Calculated properties

tetragonal BiTe (bismuth telluride) in P4/mmm by DFT (r2SCAN) -> mean density of states in a window of roughly ±0.4 eV centred on E_F 0.478 states/eV per atom, E − E_rocksalt 4.63 meV atom⁻¹
tetragonal Ta-Co compound TaCo₈ in I4/mmm, FM state by DFT (r2SCAN) -> mean density of states in a window of roughly ±0.4 eV centred on E_F 0.916 states/eV per atom, spin polarization P close to the Fermi level -66.12 %, highest spin moment of any atom 1.671 μ_B
NiGa2S4 in C2/m by DFT (LDA) -> mean density of states in a window of roughly ±0.4 eV centred on E_F 0.344 states/eV per atom, highest spin moment of any atom 0.734 μ_B
monoclinic HfZr₂VTe₈ (hafnium zirconium vanadium telluride) in P2/m by rVV10 -> mean density of states in a window of roughly ±0.4 eV centred on E_F 0.477 states/eV per atom, spin polarization P close to the Fermi level 42.34 %, Voigt–Reuss–Hill shear modulus 17.69 GPa, E_VRH 44.73 GPa, highest spin moment of any atom 1.667 μ_B, ν_VRH 0.264
rhombohedral Ca-Cu-Mg-Zn compound Ca₃Cu₇MgZn in R-3m, R-3m configuration, 0% heteroatomic pairs by DFT-PBEsol -> mean density of states in a window of roughly ±0.4 eV centred on E_F 0.488 states/eV per atom, relative energy E_rel (reference: R3m ordering) 5.499 meV atom⁻¹
monoclinic Y₅ScSb₆ (yttrium scandium antimonide) in C2/m, +1.5% biaxial strain parallel to (001) by HLE17 -> mean density of states in a window of roughly ±0.4 eV centred on E_F 0.126 states/eV per atom
orthorhombic Au₃InSb₂ (gold indium antimonide) in Cmcm by DFT (LDA) -> mean density of states in a window of roughly ±0.4 eV centred on E_F 0.373 states/eV per atom
orthorhombic Ba-Au compound BaAu₂ in Cmmm by DFT (r2SCAN) -> mean density of states in a window of roughly ±0.4 eV centred on E_F 0.358 states/eV per atom, Voigt–Reuss–Hill shear modulus 18.69 GPa, E_VRH 50.01 GPa, ν_VRH 0.338, longitudinal acoustic velocity (polycrystalline average) 2.714 km s⁻¹, polycrystalline shear wave velocity 1.343 km s⁻¹
monoclinic B1 C3 Co8 in C2/m, FM state by hybrid DFT (HSE06) -> mean density of states in a window of roughly ±0.4 eV centred on E_F 0.177 states/eV per atom, spin polarization P close to the Fermi level 4.13 %, highest spin moment of any atom 1.128 μ_B
hexagonal Fe6 Ge4 Nb1 Si2 in P6/mmm by hybrid DFT (HSE06) (remark: doubtful: this method may have relaxed the cell to another structure than the given one) -> mean density of states in a window of roughly ±0.4 eV centred on E_F 0.300 states/eV per atom, highest spin moment of any atom 2.899 μ_B
tetragonal Ce-Pd-In compound Ce₂PdIn₈ in P4/mmm, +3% axial strain in the [100] direction by mTASK -> mean density of states in a window of roughly ±0.4 eV centred on E_F 0.602 states/eV per atom, spin polarization P close to the Fermi level 36.96 %, highest spin moment of any atom 0.910 μ_B
trigonal Mo2 S3 Ta2 Te5 in P3m1 by r²SCAN+rVV10 -> mean density of states in a window of roughly ±0.4 eV centred on E_F 0.350 states/eV per atom, spin polarization P close to the Fermi level -5.55 %, highest spin moment of any atom 0.412 μ_B
tetragonal Fe-Co-Pd-Ni compound Fe₆Co₃PdNi₂ in P4/mmm by DFT-PBEsol -> mean density of states in a window of roughly ±0.4 eV centred on E_F 0.978 states/eV per atom, spin polarization P close to the Fermi level -54.79 %, Voigt–Reuss–Hill shear modulus 69.22 GPa, E_VRH 186.4 GPa, single-crystal elastic constant C11 285.4 GPa, single-crystal elastic constant C12 112.7 GPa
monoclinic Cu₄AlInS₆ (copper aluminum indium sulfide) in Cm, -2% axial strain in the [001] direction by DFT (LDA) -> mean density of states in a window of roughly ±0.4 eV centred on E_F 0.498 states/eV per atom
monoclinic TiNbSi₄ (titanium niobium silicide) in C2/m, +3% biaxial strain parallel to (001) by DFT (r2SCAN) -> mean density of states in a window of roughly ±0.4 eV centred on E_F 0.416 states/eV per atom, strain energy per atom 19.07 meV atom⁻¹, average of the two in-plane principal stresses (tension taken as positive) 6.925 GPa
rhombohedral BaPd₄O₈ (barium palladium oxide) in R-3m by AM05 -> mean density of states in a window of roughly ±0.4 eV centred on E_F 0.835 states/eV per atom